MACE-MPA-0 (machine-learned potential) predicts that Ca2Mg2SnGe (Imma) has a bulk modulus of 42 GPa.
PET-MAD-S 1.6 (machine-learned potential) predicts that tetragonal ordered Cs₀.₈K₀.₂F (I4, no. 79) has a bulk modulus of 25 GPa.
MACE-MPA-0 (machine-learned potential) predicts that tetragonal BSi₂As (I-42d, no. 122) has a bulk modulus of 79 GPa.
GGA-PBEsol gives trigonal Y₃SeS₂ (P-3m1, no. 164) a bulk modulus of 97 GPa.